{"formula": "hexagonal lanthanum oxysulfide", "xc": "Boltzmann equation in the hybrid HSE06", "coherence fraction κC/κL at 300 K (HSE06, BTE) [%]": 1.00, "ratio of largest to smallest principal lattice thermal conductivity at 300 K from the phonon Boltzmann equation at the HSE06 level": 1.42, "lowest principal lattice thermal conductivity (LTC) at 300 K from an HSE06 phonon BTE calculation [W/mK]": 7.94, "avg. phonon linewidth/frequency (300 K, BTE, HSE06) [%]": 1.80, "directionally averaged HSE06 κL at 300 K [W/mK]": 10.2, "measured": "thermal conductivity = 0.05 W/(cm K), or 5 W/(m K) (hexagonal, single crystal)"}
{"formula": "inverse spinel zinc orthostannate", "sg": "#91", "xc": "r2SCAN", "ΔHf [eV per atom]": -1.73}